Computed values

rVV10 run on C12H4I4O2S4 (P-1, #2), -1% (100) biaxial strain finished: energy relative to the unstrained cell = 0.405 meV/atom, mean in-plane stress, positive in tension = -0.347 GPa
GGA-PBEsol run on As1 Bi1 K6 (P-6m2, #187), +1% (10-10) biaxial strain finished: energy relative to the unstrained cell = 0.563 meV/atom, mean in-plane stress, positive in tension = 0.225 GPa
r²SCAN run on Ag2CuAl4 (R3m), -1% biaxial strain in the (0001) plane finished: energy relative to the unstrained cell = 1.939 meV/atom, mean in-plane stress, positive in tension = -1.989 GPa
r²SCAN+rVV10 run on B4 In2 P1 Sb5 (P3m1, #156), +1.5% (0001) biaxial strain (remark: doubtful) finished: energy relative to the unstrained cell = 5.196 meV/atom
PET-OMat-S (machine-learned potential) run on ordered Hf0.75Zr0.25PdGe (Pm, #6), +0.5% (001) biaxial strain finished: energy relative to the unstrained cell = 0.683 meV/atom, mean in-plane stress, positive in tension = 1.266 GPa
PET-MAD-S 1.6 (machine-learned potential) run on Ti2SnN (P63/mmc), -2% biaxial strain in the (0001) plane finished: energy relative to the unstrained cell = 8.119 meV/atom, mean in-plane stress, positive in tension = -4.763 GPa
r²SCAN run on zircon-type HfSiO4, uniaxial strain ε = -1% along [001] finished: energy relative to the unstrained cell = 1.515 meV/atom, uniaxial stress, positive in tension = -4.282 GPa
EAM (force field) run on Au3 W1 (Pmmn, #59), uniaxial strain ε = +0.75% along [010] finished: energy relative to the unstrained cell = 0.255 meV/atom, uniaxial stress, positive in tension = 0.612 GPa
GGA-PBEsol run on HgPb3Se2Te2 (Cmmm), +2.4% biaxial strain in the (010) plane, other dimensions held (remark: doubtful) finished: energy relative to the unstrained cell = 14.04 meV/atom
MACE-MPA-0 (machine-learned potential) run on Ag3 As1 O4 (R3c, #161), uniaxial strain ε = +1% along [11-20] finished: energy relative to the unstrained cell = 0.139 meV/atom, uniaxial stress, positive in tension = 0.288 GPa
SevenNet-l3i5+D3(BJ) (machine-learned potential) run on brookite TiO2, strained +1.8% in shear between [001] and [100] finished: energy relative to the unstrained cell = 1.006 meV/atom, shear stress = 1.651 GPa
r²SCAN run on Al4 La1 Os1 (Pmma, #51), +2.4% (010) biaxial strain (remark: doubtful) finished: energy relative to the unstrained cell = 9.931 meV/atom
r²SCAN run on Ba2 Ge4 Ni1 Pt1 Ru2 (P-4m2, #115), +1.5% (001) biaxial strain (remark: doubtful) finished: energy relative to the unstrained cell = 3.934 meV/atom
rev-vdW-DF2 run on Mg1 Mo1 O6 Te1 (P2_12_12, #18), +1% (001) biaxial strain finished: energy relative to the unstrained cell = 1.457 meV/atom, mean in-plane stress, positive in tension = 2.022 GPa
PET-OMat-S+D3(BJ) (machine-learned potential) run on Bi5 S4 Sb1 Te5 (P3m1, #156), +2% biaxial (0001) strain at constant perpendicular cell length finished: energy relative to the unstrained cell = 7.424 meV/atom, mean in-plane stress, positive in tension = 1.895 GPa
GGA-PBEsol run on Ba2SrTi3O9 (Cm), +1.5% shear strain between [001] and [100] finished: energy relative to the unstrained cell = 0.976 meV/atom, shear stress = 1.683 GPa
GGA-PBEsol run on Pb4SSe2Te (F222), +1.5% biaxial strain in the (110) plane (remark: doubtful: it relaxed to a cell whose proportions differ from the given one's by over 8%) finished: energy relative to the unstrained cell = 3.773 meV/atom, mean in-plane stress, positive in tension = 1.376 GPa
GGA-PBEsol run on IrSiP (Pmn21), +1.5% biaxial strain in the (010) plane, other dimensions held finished: energy relative to the unstrained cell = 9.014 meV/atom, mean in-plane stress, positive in tension = 6.277 GPa
PET-OMAD-S+D3(BJ) (machine-learned potential) run on C5H9NO6S (P-1, #2), [001] axis strained by +3%, remaining dimensions unchanged finished: energy relative to the unstrained cell = 1.115 meV/atom, uniaxial stress, positive in tension = 1.260 GPa
PET-MAD-S 1.6 (machine-learned potential) run on Hf2 Ir3 Mo1 Ti2 (I-4m2, #119), +0.5% (001) biaxial strain finished: energy relative to the unstrained cell = 0.746 meV/atom, mean in-plane stress, positive in tension = 1.480 GPa
optB88-vdW run on C3 La2 Mo2 (C2/m, #12), +3% biaxial (100) strain at constant perpendicular cell length finished: energy relative to the unstrained cell = 23.59 meV/atom, mean in-plane stress, positive in tension = 6.767 GPa
EAM (force field) run on W5Ta (P4/mmm), +2% biaxial strain in the (001) plane, other dimensions held finished: energy relative to the unstrained cell = 25.16 meV/atom, mean in-plane stress, positive in tension = 11.88 GPa
SevenNet-0 (machine-learned potential) run on Cu2 Hf1 Te3 (C2/m, #12), uniaxial strain ε = -3.6% along [100] finished: energy relative to the unstrained cell = 4.646 meV/atom, uniaxial stress, positive in tension = -1.604 GPa
LDA run on ordered MoS0.5Te1.5 (P3m1, #156), +3% biaxial (0001) strain at constant perpendicular cell length finished: energy relative to the unstrained cell = 23.67 meV/atom, mean in-plane stress, positive in tension = 5.290 GPa